{"compound": "wurtzite LiF", "space_group": "P63mc", "system": "+1% biaxial strain in the (11-20) plane", "method": "DFT-PBEsol", "wavenumber of the lowest-lying optical phonon at the Brillouin zone centre (negative if imaginary) [cm-1]": 139.9, "mean clamped-ion dielectric constant": 1.901, "observed": "unstrained LiF (Fm-3m): electronic permittivity 1.91"}
{"compound": "Pb2SeTe", "space_group": "P3m1", "method": "DFT (LDA)", "wavenumber of the lowest-lying optical phonon at the Brillouin zone centre (negative if imaginary) [cm-1]": 29.69}
{"compound": "O6Sr2TiZr", "space_group": "Amm2", "method": "MACE-MPA-0 (machine-learned potential)", "wavenumber of the lowest-lying optical phonon at the Brillouin zone centre (negative if imaginary) [cm-1]": 62.33}
{"compound": "corundum-type indium sesquioxide", "method": "DFT-r2SCAN", "wavenumber of the lowest-lying optical phonon at the Brillouin zone centre (negative if imaginary) [cm-1]": 127.6}
{"compound": "AlGa4P5", "space_group": "I-4", "method": "PET-OMat-S (machine-learned potential)", "wavenumber of the lowest-lying optical phonon at the Brillouin zone centre (negative if imaginary) [cm-1]": 112.2}
{"compound": "bismuth monophosphide", "space_group": "R3m", "method": "DFT-PBEsol", "wavenumber of the lowest-lying optical phonon at the Brillouin zone centre (negative if imaginary) [cm-1]": 131.5}
{"compound": "Al8La2Ru", "space_group": "P4/mmm", "method": "MACE-MPA-0 (machine-learned potential)", "wavenumber of the lowest-lying optical phonon at the Brillouin zone centre (negative if imaginary) [cm-1]": 92.44}
{"compound": "Li2CuSb", "space_group": "F-43m", "system": "+2% biaxial strain in the (001) plane, other dimensions held", "method": "revPBE", "wavenumber of the lowest-lying optical phonon at the Brillouin zone centre (negative if imaginary) [cm-1]": 99.94}